Computed values

hcp Mg (P63/mmc) was studied in SevenNet-l3i5 (machine-learned potential) (remark: without LO-TO splitting), where its highest zone-center phonon frequency equals 213 cm-1. Experiment gives it a highest zone-centre phonon of 7.23 THz (hcp, 290 K, Γ3+ mode, from force-constant fit to measured phonon data).
Be2C (Fm-3m) (at 5 GPa) was studied in HSE06, where its calculated band gap equals 1.96 eV.